Simulation summary

## rhombohedral Li4Tb3ErTe8 in R-3m
r2SCAN+rVV10 results
formation energy: -1.52 eV per atom

## orthorhombic NbVPt4 in Pmmm
r²SCAN results
formation energy: -0.68 eV per atom

## hexagonal NiPd3 in P63/mmc
r²SCAN results
formation energy: 0.04 eV per atom

## cubic Ga3Ge in Fm-3m
r²SCAN results
formation energy: 0.27 eV per atom

## monoclinic Sr2AgPuO6 in C2/m
r²SCAN results
formation energy: -2.48 eV per atom

## Y5Pd2Pt in I4/mcm
r²SCAN results
formation energy: -0.79 eV per atom

## orthorhombic ScMgZnSn in Pmmm
r²SCAN results
formation energy: -0.41 eV per atom

## trigonal KHgRuBr6 in P312
r2SCAN+rVV10 results
formation energy: -0.76 eV per atom

## orthorhombic Ag3Au3Ga2 in Cmcm
r²SCAN results
formation energy: -0.08 eV per atom

## CaPb2O2Br2 in C2/m
r2SCAN+rVV10 results
formation energy: -1.80 eV per atom

## monoclinic Dy4Po3S4 in C2/m
r2SCAN+rVV10 results
formation energy: -1.90 eV per atom

## Sc3Pt2Sn3 in P-62m
r²SCAN results
formation energy: -0.96 eV per atom

## YMg3Ag2 in C2/m
r²SCAN results
formation energy: -0.15 eV per atom

## monoclinic EuLu2Po4 in P2/m
r2SCAN+rVV10 results
formation energy: -1.32 eV per atom

## tetragonal Mg2Cu6Sb5 in I4/mmm
r²SCAN results
formation energy: 0.10 eV per atom

## cubic Nb6InSi in Pm-3
r²SCAN results
formation energy: -0.21 eV per atom

## trigonal Ca2Pd6Ge in P-3m1
r²SCAN results
formation energy: -0.65 eV per atom

## triclinic CuRuF6 in P-1
r2SCAN+U results
formation energy: -1.96 eV per atom

## hexagonal CoMn3O8 in P63mc
r2SCAN+U results
formation energy: -1.54 eV per atom

## tetragonal RhPd2Cu in P4/mmm
r²SCAN results
formation energy: 0.00 eV per atom

## Ti2NiPdCu2In2 in P-4m2
r²SCAN results
formation energy: -0.34 eV per atom

## C14H14O2S2 in P-1
r2SCAN+rVV10 results
formation energy: -0.13 eV per atom

## monoclinic SrIrCl6 in C2/c
r2SCAN+rVV10 results
formation energy: -1.52 eV per atom

## CaIrZnSn in C2/m
r²SCAN results
formation energy: -0.51 eV per atom